Simulation summary

| Crystal | Symmetry | Functional | Mean distance from Pd to its 12 nearest neighbours [Å] |
|---|---|---|---|
| Co2Ni2Pd3Pt | Amm2 | GGA-PBEsol | 2.622 |
| AgAu2Pd2Pt | Amm2 | GGA-PBEsol | 2.816 |